Calculated properties

- CdHg3ZnS5 in R3m, No. 160, at 1.5 GPa: PET-OMat-S (machine-learned potential) volume per atom 24.7 Å³/atom
- Na5PS in P4/mmm, No. 123: PBEsol+D3(BJ) formation enthalpy -0.70 eV/atom
- MgYFe4 in F-43m: DFT (PBEsol) lowest zone-centre optic mode frequency (negative when imaginary) 165.9 1/cm
- InAlPAs in R3m, No. 160, +1% biaxial strain in the (0001) plane: PBEsol+D3(BJ) volume per atom 23.8 Å³/atom
- CaRu2GeP in I4mm: DFT (r2SCAN) density 6.779 g/cc, mean nearest-neighbour distance 2.507 Å, lattice constant a 4.139 Å, lattice constant c 9.887 Å, average distance from the Ca site to its 22 nearest neighbors 3.422 Å
- VRh in Cmmm: hybrid DFT (HSE06) density of states within about 0.2 eV of the Fermi energy 0.228 states/eV per atom, mean Fermi velocity ⟨v_F⟩ 4.731 10⁵ m/s
- MnGaSi in I4/mmm, No. 139, -1% biaxial strain in the (001) plane: DFT (PBEsol) lowest zone-centre optic mode frequency (negative when imaginary) 84.43 1/cm
- Zn5Se3STe in Cm, No. 8, +2% biaxial strain in the (001) plane, other dimensions held: DFT (PBEsol) (remark: doubtful) static dielectric constant ε_0 11.2
- ThCr2Si2-type LaNi2As2, +1.5% biaxial strain in the (001) plane: DFT (PBEsol) (remark: without LO-TO splitting) highest Γ-point phonon frequency 240 1/cm
- AuRhO2 in P6_3/mmc, No. 194: PBEsol+U effective mass of electrons 0.51 m_e
- Be2Zn3Se5 in R3m, No. 160: MACE-MPA-0 (machine-learned potential) formation enthalpy -0.71 eV/atom
- Nb2Pt in I4/mcm, No. 140, +0.8% biaxial strain in the (001) plane: DFT (LDA) density of states within about 0.2 eV of the Fermi energy 0.980 states/eV per atom
- Sr2Lu2Cu2Se3S3 in Cm, +3% uniaxial strain along [010], other dimensions held: hybrid DFT (HSE06) calculated E_gap 2.17 eV
- Ti2Ge in I4/mcm: TM density of states within about 0.4 eV of the Fermi energy 0.620 states/eV per atom
- HgInPSe in R3m, No. 160: DFT (PBEsol) lowest zone-centre optic mode frequency (negative when imaginary) 30.56 1/cm
- InGa2AlAs4 in Pmm2, No. 25: DFT (PBEsol) lowest zone-centre optic mode frequency (negative when imaginary) 51.99 1/cm
- HfRu2B2 in I4/mmm, No. 139: r2SCAN+rVV10 density of states within about 0.2 eV of the Fermi energy 0.571 states/eV per atom
- Sr2CrO2Cl2 in I4/mmm, No. 139: DFT (PBEsol) (remark: not the ground state) formation enthalpy -2.34 eV/atom
- MgY4Ga3 in P4/mmm, No. 123: DFT (LDA) density of states within about 0.2 eV of the Fermi energy 0.594 states/eV per atom
- Cd3Pt4Cu in I4/mmm, No. 139: PET-OMAD-S (machine-learned potential) bulk modulus K 168 GPa
- AsCu3 in Pm-3m, No. 221, at 3 GPa: DFT (LDA) (remark: doubtful) mean Fermi velocity ⟨v_F⟩ 9.694 10⁵ m/s
- Li2SrCaBi2 in P-3m1, on the lattice of Li2SrCaSb2: GW (G0W0 from PBEsol) calculated E_gap 1.01 eV
- LiAg2Al in Fm-3m, No. 225: DFT (r2SCAN) bulk resistivity at room temperature 4.8 μΩ·cm
- In3GaS3Se3 in R3, No. 146, -3% biaxial strain in the (0001) plane: hybrid DFT (HSE06) strain energy per atom 20.90 meV/atom, half-trace of the in-plane stress tensor (compression negative) -5.045 GPa
- CsRb3I8 in Cm, No. 8: vdW-DF3-opt2 volume per atom 50.5 Å³/atom
- cubic BaSi2, +2% biaxial strain in the (111) plane: DFT (PBEsol) lowest zone-centre optic mode frequency (negative when imaginary) 51.85 1/cm
- VCr3B2 in Fmm2: PET-OMat-S (machine-learned potential) formation enthalpy -0.43 eV/atom
- BeZn3SeTe3 in Pmm2, No. 25: r2SCAN+rVV10 volume per atom 25.1 Å³/atom
- RuB in Immm, No. 71: MN15-L density of states within about 0.2 eV of the Fermi energy 0.293 states/eV per atom, mean Fermi velocity ⟨v_F⟩ 6.578 10⁵ m/s
- CaPd3B in P4mm: hybrid DFT (HSE06) lowest zone-centre optic mode frequency (negative when imaginary) 105.5 1/cm
- ZrTa2C in Cmmm, No. 65, -1% biaxial strain in the (001) plane: HISS volume per atom 15.9 Å³/atom
- ZrPd2In in Fm-3m: optB88-vdW (remark: without LO-TO splitting) highest Γ-point phonon frequency 163 1/cm